Computed values

formula & space group & case & method & remark & result \\
\hline
monoclinic ZrO2 & P21/c & Ga on Zr's site, net spin 3 μB at charge +2 and 2 μB at charge +1 & DD-r²SCAN & the same atoms are lower as another defect; the host also self-traps holes; from an extrapolated curve; such barriers missed their lab check, and real ones can be far lower & classical barrier for hole capture at charge state +1 (configuration-coordinate diagram) 0.05 eV; Marcus barrier for hole capture in charge state +1 0.05 eV \\
C & Fd-3m & N on C's site next to interstitial H, net spin 1 μB at charge +1 and 0 μB at charge 0 & HSE06 hybrid DFT & such barriers missed their lab check, and real ones can be far lower & classical barrier for hole capture at charge state 0 (configuration-coordinate diagram) 0.21 eV; Marcus barrier for hole capture in charge state 0 0.02 eV \\
wurtzite ZnO & P63mc & Te on O's site, net spin 0 μB at charge +4 and 1 μB at charge +3, in a metastable form at charge +3 & HSE06 hybrid DFT & the same atoms are lower as another defect; a lower electronic state was found; one charge is never the lowest (negative U); an unsure charge correction; one vibration describes it poorly; from an extrapolated curve; such barriers missed their lab check, and real ones can be far lower & classical electron capture barrier at charge +4 from the configuration coordinate diagram 0.47 eV \\
A-lanthanum oxide & - & C-on-La substitution, spin-polarized, total moment 1 μB at charge state -2 and 2 μB at charge state -3, not the lowest-energy structure but a metastable one at charge state -2 & DD-r²SCAN & one charge is never the lowest (negative U); the same atoms are lower as another defect; the carrier changes its orbital on the way; one vibration describes it poorly; the host also self-traps holes; from an extrapolated curve; such barriers missed their lab check, and real ones can be far lower & classical barrier for hole capture at charge state -3 (configuration-coordinate diagram) 2.04 eV \\